Calculated properties

compound  system  method  remark  transition level above valence band of 4H-SiC (+1/0) [eV]  transition level above valence band of 4H-SiC (0/-1) [eV]
O vacancy with added H near the interface of SiO2 on 4H-SiC(11-20)  depth in a-SiO2 = 0.6 Å, relative to interface 1  TASK  one site in one model; a metastable level in HSE06; the passivant doesn't stay bonded at the defect; the same calculation in HSE06 missed its lab check  0.78  1.30